| formula | symmetry | system | functional | remark | result | observed |
|---|---|---|---|---|---|---|
| Pb2SnTiO6 | P4mm | - | PBEsol | without LO-TO splitting | highest optical phonon frequency at Γ 749 cm^-1 | - |
| YCo6Ge6 | P6/mmm | in the ScCo6Ge6 lattice | r2SCAN | - | DOS within ~0.4 eV of EF 0.521 states/eV per atom | - |
| Hf3V2CN4 | R-3m | - | PET-OMat-S (machine-learned potential) | - | E_f -1.37 eV atom⁻¹ | - |
| GeSi2O6 | C222 | (001) biaxial strain, ε = -0.8% | PET-MAD-S 1.6 (machine-learned potential) | - | atomic volume 14.4 A^3/atom | - |
| CuMnO2 | P-1 | - | TPSS | - | magnetic moment per atom 0.00 μB per atom | - |
| wurtzite AlAs | P63mc | - | PBEsol | - | compression modulus 72 GPa | AlAs (F-43m): bulk modulus 75.3 GPa |
| ordered Ba0.5Ca0.5MnO3 | P-6m2 | - | PET-OMat-S (machine-learned potential) | - | atomic volume 13.4 A^3/atom | - |
| NaHgCl2 | P4/mmm | - | PBEsol | - | calculated Eg 0.00 eV | - |